DFT results

With r²SCAN, we obtain for Ta5Pb2C3 (tantalum lead carbide) in R-3m (keeping the Ta5Al2C3 lattice) a density of states within about 0.2 eV of the Fermi level of 0.371 states/eV per atom.

Calculations on the Ta-Ru compound Ta4Ru in I4/m with r²SCAN yield an elastic constant C33 of 341.6 GPa, an elastic constant C44 of 86.50 GPa, a Poisson's ratio (Hill average) of 0.343, a longitudinal speed of sound in a polycrystal of 4.583 km/s, a transverse speed of sound in a polycrystal of 2.242 km/s and an elastic Debye temperature of 291.5 K.